compound & space group & case & functional & remark & highest zone-center phonon frequency [cm-1] \\
\hline
Ga$_3$AlAs$_4$ & I$\bar{4}$2m, #121 & (100)-plane biaxial strain: +1.5%, cell clamped out of plane & r²SCAN & without LO-TO splitting & 349 \\